First-principles data

Calculations on orthorhombic Sc5Sb in Cmmm with r²SCAN yield a saturation magnetisation μ_0M_s of 0.28 T and a spin polarization at EF of 30 %. With r²SCAN+U, we obtain for monoclinic Li4Cr3Ti5O16 in Cm a saturation magnetisation μ_0M_s of 0.042 T. With r²SCAN+U, we obtain for triclinic Rb2NaMn3F12 in P-1 a saturation magnetisation μ_0M_s of 0.52 T. With r²SCAN, we obtain for rhombohedral Na4Cd3PaO8 in R-3m a saturation magnetisation μ_0M_s of 0.055 T and a spin polarization at EF of -100 %. With r²SCAN+rVV10, we obtain for triclinic CsAg2ReBr8 in P-1 a saturation magnetisation μ_0M_s of 0.088 T and a spin polarization at EF of 42 %. With r²SCAN+rVV10, we obtain for RbAmS2 in P63/mmc a saturation magnetisation μ_0M_s of 0.62 T and a spin polarization at EF of 100 %. Calculations on CdPaPuO6 in P42nm with r²SCAN+U yield a saturation magnetisation μ_0M_s of 0.26 T. With r²SCAN+rVV10, we obtain for AmOAt in P4/nmm a saturation magnetisation μ_0M_s of 0.90 T and a spin polarization at EF of 100 %. Calculations on tetragonal VNiIr2 in P4/mmm with r²SCAN yield a saturation magnetisation μ_0M_s of 0.080 T and a spin polarization at EF of 4 %. With r²SCAN+rVV10, we obtain for tetragonal Cs2EuI2Cl2 in I4/mmm a saturation magnetisation μ_0M_s of 0.27 T. With r²SCAN+U, we obtain for monoclinic Cu3TiCl2F6 in C2/m a saturation magnetisation μ_0M_s of 0.060 T and a spin polarization at EF of -100 %. Calculations on cubic Na3Zn4F12 in Im-3 with r²SCAN yield a saturation magnetisation μ_0M_s of 0.045 T and a spin polarization at EF of -38 %. Calculations on monoclinic K2Ce2MnSe6 in C2/m with r²SCAN+rVV10 yield a saturation magnetisation μ_0M_s of 0.17 T. Calculations on NaCr2Cl6 in C2/m with r²SCAN+U yield a saturation magnetisation μ_0M_s of 0.39 T. With r²SCAN, we obtain for hexagonal FeZn3 in P63/mmc a saturation magnetisation μ_0M_s of 0.24 T and a spin polarization at EF of -11 %. Calculations on monoclinic K3Cu2PuCl9 in C2/m with r²SCAN+U+rVV10 yield a saturation magnetisation μ_0M_s of 0.12 T and a spin polarization at EF of 100 %.